* splitting of a free NiCl2 molecule into neutral NiCl and Cl fragments: r²SCAN-D4//ωB97X-D3(BJ) (remark: not checked against measurements) bond cleavage energy at 0 K 4.28 eV
* the gas-phase dissociation NiO(OH) → Ni(OH) + O: CCSD(T)//ωB97X-D3(BJ) (remark: not checked against measurements; spin-contaminated) bond cleavage energy at 0 K 3.92 eV